Calculated properties

r²SCAN+rVV10 gives P63/mmc MoTe2(0001) on P21 Te2O5(100) a work of separation of 0.47 J/m², a shortest distance across of 1.88 Å and an interface dipole of -2.62 eV. r²SCAN+rVV10 gives a Pt(111) coating on Al-ended LiAlO2(101) (remark: this method failed a lab check: a work of adhesion's change between two substrates) a work of separation of 1.69 J/m², a work of adhesion (at most twice the metal's surface energy) of 1.69 J/m² and a contact angle of 101 degrees. r²SCAN+rVV10 gives an Os(0001) coating on Zr-ended SrZrO3(010) (remark: this method failed a lab check: a work of adhesion's change between two substrates) a work of separation of 1.58 J/m², a work of adhesion (at most twice the metal's surface energy) of 1.58 J/m² and a contact angle of 124 degrees. r²SCAN predicts that Ti3Nb/a-HfO2 (remark: a learned potential made the glass) has a work function of the parted electrode of 3.691 eV and a unrelaxed work of separation of 4.022 J/m². r²SCAN with hybrid band edges gives a-Ga0.6Ba0.4O1.3 on top of 4H-SiC (remark: a learned potential made the glass) a hole barrier of 2.181 eV. r²SCAN+rVV10 gives Mo0.25W0.75Te2 on MoSeS a binding energy of 17.74 meV/Å², a spacing of 3.611 Å and an interface dipole of -0.158 eV. r²SCAN gives Zr3Mn/a-ZrO2 (remark: a learned potential made the glass) a work function of the parted electrode of 3.469 eV and a unrelaxed work of separation of 3.820 J/m². r²SCAN+rVV10 gives Co2MnAl(100) (Fm-3m) on an AlO2H(100) (Pnma) substrate (remark: this method failed a lab check: work of separation) a work of separation of 0.84 J/m². r²SCAN+rVV10 with HSE06 band edges gives Cu2CdSnTe4(101) (I-42m)/CaMg2As2(0001) (P-3m1) a valence offset (film less substrate) of -0.07 eV and a conduction offset (film less substrate) of -1.40 eV. r²SCAN+rVV10 gives V2AlC(0001) (P63/mmc) on a Ga2AsP(100) (P-4m2) [zincblende (110)] substrate (remark: this method failed a lab check: work of separation) a work of separation of 3.20 J/m². HSE06 + spin-orbit coupling predicts that In0.0625Al0.1875Ga0.75Sb/In0.875Ga0.125As0.8125Sb0.1875 (substrate: GaSb(110)) has an electron barrier from the first layer into the second of -1.011 eV, a hole barrier from the first layer into the second of 0.395 eV, a theoretical first layer's gap of 0.765 eV and a theoretical second layer's gap of 0.149 eV. r²SCAN with hybrid band edges predicts that a-Be2Pr2O5 on top of GaN (remark: a learned potential made the glass; this method failed a lab check: barrier for electrons; 4f levels left out) has an electron barrier of 1.761 eV.